Computed values

[r2SCAN+rVV10] thorium palladium hydride ThPd2H2 in P6/mmm: density of states within about 0.2 eV of the Fermi energy = 0.395 states/eV per atom
[GGA-PBE] CrS2 in Pnnm (remark: doubtful): density of states within about 0.2 eV of the Fermi energy = 0.421 states/eV per atom